At the DFT-PBE level, the (100) surface of monoclinic Ta2NbAl9 (space group C2/m) (thickness t = 6.8 Å) shows a work function of 4.19 eV.

According to RPBE, a thin (100)-oriented layer of Ti2Mo3 (approx. thickness: 13 Å, orientation: {211} (parent cubic basis), substitution: Nb for outermost Ti) has a work function of 3.50 eV.

According to r2SCAN+rVV10, a two-dimensional structure of monoclinic CuCrBr4 (space group P2/m) (thickness 1 layer) has a work function of 5.20 eV.

According to DFT-PBEsol, a thin (010)-oriented layer of TiPtSi2 (≈11-Å-thick layer with the outermost Si substituted by Al, indices in the ordered crystal's lattice basis) has a work function of 4.15 eV.

According to DFT-PBEsol, the (11-20) surface of rhombohedral silver cobalt oxide (AgCoO2) (space group R-3m) (thickness t = 7.1 Å) has a work function of 4.58 eV.

At the DFT-PBEsol level, the (110) surface of tetragonal CoCu2 (space group I4/mmm) (thickness t = 3.5 Å) shows a work function of 4.83 eV.

According to r2SCAN+SOC, the (11-20) surface of TaNbC2 (space group R-3m) (4.7 Å film) has a work function of 4.08 eV.

According to DFT (LDA), a (001) film of PtNi2 (about 12 Å thick ({110} on the underlying cubic axes)) has a work function of 4.97 eV.